DFT results

Within PBE, the fcc nickel(001) surface (slab thickness = 6.9 Å) (remark: doubtful: it includes the strain energy of another functional's geometry) is found to have a specific surface energy of 2.25 J/m2. Experiment gives Ni (Fm-3m) a mean surface energy of 1.94 J/m² (at melting point, in vacuum, zero creep).
the ordered Hf₀.₅Ti₀.₅Ge(010) surface (Amm2) (slab thickness = 7.5 Å) was studied in LDA, where its specific surface energy equals 1.90 J/m2.
Within PET-OMAD-S (machine-learned potential), the PtSeTe(112̄0) surface (P3m1) (slab thickness = 9.8 Å) is found to have a specific surface energy of 0.97 J/m2.
the FeRuV₂(110) surface (P4/mmm) (slab thickness = 6.2 Å) was studied in SevenNet-l3i5 (machine-learned potential), where its specific surface energy equals 2.09 J/m2.
Within r2SCAN, the Fe₂MoB₄(001) surface (Immm) (slab thickness = 6.2 Å) (remark: doubtful: it includes the strain energy of another functional's geometry) is found to have a specific surface energy of 2.09 J/m2.
Within r2SCAN, the BiInAg(010) surface (Imm2) (slab thickness = 4.2 Å) (remark: doubtful: it includes the strain energy of another functional's geometry) is found to have a specific surface energy of 0.38 J/m2.
Within LDA, the (11-20) surface of Ge2SiC (R3m) (7.1 Å film) is found to have a specific surface energy of 1.12 J/m2.
the rock-salt zinc oxide(110) surface (slab thickness = 4.6 Å) was studied in rigid-ion Morse (force field), where its specific surface energy equals 1.98 J/m2.
Within PET-OMat-S (machine-learned potential), the pyrite iridium ditelluride(001) surface (slab thickness = 9.8 Å) is found to have a specific surface energy of 0.36 J/m2.
Within LDA, the (11-20) surface of CdHgSeTe (P3m1) (6.7 Å film) (remark: doubtful: it includes the strain energy of another functional's geometry) is found to have a specific surface energy of 0.28 J/m2.
The (010) surface of Nb2AsP (Imm2) (5.1 Å film) was studied in PBE (remark: doubtful: it includes the strain energy of another functional's geometry), where its specific surface energy equals 2.54 J/m2.
the eta-Sn₄Au(001) surface (Ccce) (slab thickness = 13.0 Å) was studied in PET-OMat-S (machine-learned potential), where its specific surface energy equals 0.42 J/m2.
Within SevenNet-l3i5+D3(BJ) (machine-learned potential), the (11-20) surface of MgZnO2 (P3m1) (6.5 Å film) is found to have a specific surface energy of 1.42 J/m2.
the GaBiO₃(112̄0) surface (R3c) (slab thickness = 5.5 Å) was studied in MACE-MPA-0 (machine-learned potential), where its specific surface energy equals 0.54 J/m2.
the hcp silver(0001) surface (P6₃/mmc) (slab thickness = 11.8 Å) was studied in SevenNet-0 (machine-learned potential), where its specific surface energy equals 0.72 J/m2. Measurements on Ag (Fm-3m) find a mean surface energy of 1.14 J/m² (crystal-vapor).
The (010) surface of W2Si3Ge (Amm2) (6.9 Å film) was studied in PET-MAD-S 1.6 (machine-learned potential), where its specific surface energy equals 2.03 J/m2.